compound & symmetry & system & theory & remark & result \\
\hline
TlAlPAs & Pm & - & DFT-LDA & doubtful: it includes the strain energy of another functional's geometry & E$_{form}$ -0.14 eV/atom \\
WMoAl10 & P312 & Zn substituting for Al (site 4 of 5), 1 in 30 & SevenNet-0 (machine-learned potential) & - & substitution energy 0.50 eV \\